The (100) surface of Ga9Ge2BiAs6 (space group Imm2) was studied in r2SCAN meta-GGA, where its specific surface energy equals 0.64 J m-2.

TiTh2La2N5 (space group Immm, no. 71) was studied in r2SCAN meta-GGA, where its surface energy weighted by Wulff facet area fractions equals 0.86 J m-2, its Wulff area ratio A_{hkl}/A_total for the dominant form equals 50 %, its Wulff shape flatness equals 1.85, its elongation ratio of the Wulff shape equals 1.08, its Wulff shape sphericity Ψ equals 0.79 and its formation energy ΔEf for a 5 nm crystallite equals -1.541 eV/atom.